r2SCAN meta-GGA gives an isolated Al impurity in molybdenum mononitride (P6₃/mmc, hexagonal) (remark: it replaces Mo) an enthalpy of dissolution per solute atom at saturation of 1.47 eV and a ΔV of -2.8 Å³ per solute atom.
r2SCAN meta-GGA gives a dilute Cu solute in Ti2GaC MAX phase (P63/mmc) (remark: it replaces Ga) an enthalpy of dissolution per solute atom at saturation of 0.88 eV and a ΔV of -2.4 Å³ per solute atom.
r2SCAN meta-GGA gives an isolated Ga impurity in La6 Pd13 Zn4 (Im-3m, cubic) (remark: it replaces Zn) an enthalpy of dissolution per solute atom at saturation of 0.00 eV and a ΔV of 0.5 Å³ per solute atom.
r2SCAN meta-GGA predicts that an isolated Nb impurity in L12 scandium trialuminide (remark: it replaces Sc) has an enthalpy of dissolution per solute atom at saturation of 0.57 eV and a ΔV of -6.9 Å³ per solute atom.
r2SCAN meta-GGA predicts that an isolated Mg impurity in ordered Hf₀.₂₅Ti₀.₇₅N (Pm-3m, cubic) (remark: it replaces Ti) has an enthalpy of dissolution per solute atom at saturation of 0.21 eV and a ΔV of 0.6 Å³ per solute atom.
r2SCAN meta-GGA gives a dilute B dopant on a Si site (B(Si)) in B31 nickel monosilicide an enthalpy of dissolution per solute atom at saturation of 1.05 eV and a ΔV of -6.6 Å³ per solute atom.
r2SCAN meta-GGA gives an isolated Ir impurity in β-tungsten monoboride (Cmcm, orthorhombic) (remark: it replaces W) an enthalpy of dissolution per solute atom at saturation of 1.41 eV and a ΔV of 0.3 Å³ per solute atom.
r2SCAN meta-GGA gives a dilute P solute in Ti3P-type Nb3Si (P42/n) (remark: it replaces Si) an enthalpy of dissolution per solute atom at saturation of -0.13 eV and a ΔV of -2.3 Å³ per solute atom.
r2SCAN meta-GGA predicts that an isolated Zn impurity in Nb3 Se4 (P6₃/m, hexagonal) (remark: it replaces Nb) has an enthalpy of dissolution per solute atom at saturation of 1.34 eV and a ΔV of 7.2 Å³ per solute atom.
r2SCAN meta-GGA predicts that an isolated Mn impurity in L12-ordered CoPt₃ (remark: it replaces Co) has an enthalpy of dissolution per solute atom at saturation of 0.09 eV, a ΔV of 2.0 Å³ per solute atom and a solute magnetic moment of 4.1 Bohr magnetons.
r2SCAN meta-GGA predicts that an isolated As impurity in orthorhombic Ag₃Sn (remark: it replaces Sn) has an enthalpy of dissolution per solute atom at saturation of 0.46 eV and a ΔV of -4.0 Å³ per solute atom.
r2SCAN meta-GGA predicts that an isolated Ag impurity in cubic titanium trialuminide (remark: it replaces Al) has an enthalpy of dissolution per solute atom at saturation of -0.29 eV and a ΔV of 1.3 Å³ per solute atom.
r2SCAN meta-GGA predicts that an isolated Ag impurity in Cr1 Ni1 Si1 (Pnma, orthorhombic) (remark: it replaces Cr) has an enthalpy of dissolution per solute atom at saturation of 0.89 eV and a ΔV of 4.2 Å³ per solute atom.
r2SCAN meta-GGA gives an isolated Au impurity in Cu1 Pt7 (Fm-3m, cubic) (remark: it replaces Cu) an enthalpy of dissolution per solute atom at saturation of 0.21 eV and a ΔV of 5.3 Å³ per solute atom.
r2SCAN meta-GGA gives an isolated Cu impurity in Ca1 In2 Pd1 (Cmcm, orthorhombic) (remark: it replaces Pd) an enthalpy of dissolution per solute atom at saturation of 0.15 eV and a ΔV of -2.4 Å³ per solute atom.
r2SCAN meta-GGA gives a dilute Hf solute on Ni's site in Ni2B (I4/mcm) an enthalpy of dissolution per solute atom at saturation of 2.28 eV and a ΔV of 11.3 Å³ per solute atom.
r2SCAN meta-GGA predicts that an isolated Mg impurity in B6 Ni20 Ta3 (Fm-3m, cubic) (remark: it replaces Ta) has an enthalpy of dissolution per solute atom at saturation of 0.03 eV and a ΔV of 0.2 Å³ per solute atom.
r2SCAN meta-GGA predicts that an isolated Si impurity in γ-brass Cu₉In₄ (remark: it replaces In) has an enthalpy of dissolution per solute atom at saturation of 0.17 eV and a ΔV of -7.3 Å³ per solute atom.
r2SCAN meta-GGA predicts that an isolated Zr impurity in B2 Co1 Mg2 Rh5 (P4/mbm, tetragonal) (remark: it replaces Mg) has an enthalpy of dissolution per solute atom at saturation of 0.21 eV and a ΔV of 4.1 Å³ per solute atom.
r2SCAN meta-GGA predicts that an isolated Sr impurity in Heusler Co₂MnSi (remark: it replaces Mn) has an enthalpy of dissolution per solute atom at saturation of 4.90 eV, a ΔV of 14.1 Å³ per solute atom and a solute magnetic moment of -0.1 Bohr magnetons.
r2SCAN meta-GGA predicts that an isolated Ga impurity in Co1 Ni3 Si8 (Pm-3m, cubic) (remark: it replaces Si) has an enthalpy of dissolution per solute atom at saturation of -0.11 eV and a ΔV of 2.3 Å³ per solute atom.
r2SCAN meta-GGA gives an isolated Sn impurity in Ag2 Al1 Sc1 (Fm-3m, cubic) (remark: it replaces Al) an enthalpy of dissolution per solute atom at saturation of 0.16 eV, a ΔV of 6.7 Å³ per solute atom and a strongest solute–vacancy binding energy among neighboring sites of 0.22 eV.
r2SCAN meta-GGA predicts that an isolated Ga impurity in ordered TiGe₀.₇₅Si₀.₂₅ (P2₁/m, monoclinic) (remark: it replaces Ge) has an enthalpy of dissolution per solute atom at saturation of 0.12 eV and a ΔV of 0.4 Å³ per solute atom.
r2SCAN meta-GGA predicts that an isolated Si impurity in L10 CoPt (P4/mmm, tetragonal) (remark: it replaces Co) has an enthalpy of dissolution per solute atom at saturation of 0.73 eV and a ΔV of 3.2 Å³ per solute atom.